Simulation summary

cubic Laves phase ZrCo2 (111) surface, Zr termination above Co and, on the other side, 3 Co termination above Zr; DFT-r2SCAN; average surface formation energy: 2.50 J/m2; tensile surface stress averaged over both faces and all in-plane directions: 1.5 N/m
CdSe0.371S0.629 [F-43m], random alloy; DFT-HSE06; calculated band gap: 1.9 eV
HfZrO4 [Pc], W_Hf–V_Zr center, ordered alloy; DFT-HSE06 (remark: some electrons of W_Hf–v_Zr(-8) may be the host's own; W_Hf–v_Zr(-8) may not be converged; the host may rearrange around W_Hf–v_Zr(-8); a level of W_Hf–v_Zr may be missing); total magnetization for charge state q = -8: 0 Bohr magnetons
high-temperature BaSiO3, point defect V_O, position 4a, x/a = 0.24, y/b = 0.08, z/c = 0.9; r2SCAN with HSE06 band edges (remark: further charges may be stable); emission FWHM at room temperature for electron capture in charge state +1: 0.81 eV
m-ZrO2, point defect Zn_i; DFT-HSE06 (remark: further charges may be stable); (2+/0) transition level above the valence band: 4.21 eV; (2+/0) transition level below the conduction band: 1.05 eV
Zr(PO4)F [C2/c], O vacancy, site 8f at 0.16 0.01 0.41; DD-RSH-CAM; (2+/0) transition level above the valence band: 5.05 eV; (2+/0) transition level below the conduction band: 3.62 eV; (0/1-) acceptor level above the valence band: 6.94 eV; (0/1-) acceptor level below the conduction band: 1.74 eV
Cr3Ga (111) surface [Pm-3n], half a plane of Ga termination above 3 Cr; DFT-r2SCAN; vertical relaxation of surface gallium (negative towards the centre of the slab): -0.13 Å
Cu2GaAlTe4 [I-4], point defect Co_Cu, 2c (0, 0.5, 0.25); DD-RSH-CAM; (1+/0) donor level above the valence band: 1.57 eV; (1+/0) donor level below the conduction band: 0.33 eV